{"formula": "Hf-Zr-Os compound HfZrOs2", "sg": "P4/mmm, No. 123", "xc": "the bands' velocities (r²SCAN, with PBEsol's spin-orbit correction)", "plasma energy in r2SCAN, with any correction for spin-orbit coupling [eV]": 3.92}
{"formula": "Cu3Ti-type Cu3Sn", "xc": "the bands' velocities (r²SCAN, with PBEsol's spin-orbit correction)", "plasma energy in r2SCAN, with any correction for spin-orbit coupling [eV]": 7.42}
{"formula": "cubic tantalum carbide", "case": "spin-orbit: if heavy", "xc": "the bands' velocities (r²SCAN, with PBEsol's spin-orbit correction)", "plasma energy in r2SCAN, with any correction for spin-orbit coupling [eV]": 8.40}
{"formula": "calcium hafnium antimonide (CaHfSb)", "sg": "P4/nmm, No. 129", "case": "spin-orbit: if heavy", "xc": "the bands' velocities (r²SCAN, with PBEsol's spin-orbit correction)", "plasma energy in r2SCAN, with any correction for spin-orbit coupling [eV]": 2.80}
{"formula": "Hf2ZrB4C", "sg": "R-3m, No. 166", "case": "spin-orbit: if heavy", "xc": "the bands' velocities (r²SCAN, with PBEsol's spin-orbit correction)", "plasma energy in r2SCAN, with any correction for spin-orbit coupling [eV]": 4.20}
{"formula": "Mg2TaN2", "sg": "P63/mmc", "case": "spin-orbit: if heavy", "xc": "the bands' velocities (r²SCAN, with PBEsol's spin-orbit correction)", "plasma energy in r2SCAN, with any correction for spin-orbit coupling [eV]": 4.29}
{"formula": "Y4Te2Se3", "sg": "P-3m1, No. 164", "case": "spin-orbit: if heavy", "xc": "the bands' velocities (r²SCAN, with PBEsol's spin-orbit correction)", "plasma energy in r2SCAN, with any correction for spin-orbit coupling [eV]": 2.18}
{"formula": "RbLiScIn3Te6", "sg": "R3m, No. 160", "case": "spin-orbit: if heavy", "xc": "the bands' velocities (r²SCAN, with PBEsol's spin-orbit correction)", "plasma energy in r2SCAN, with any correction for spin-orbit coupling [eV]": 2.58}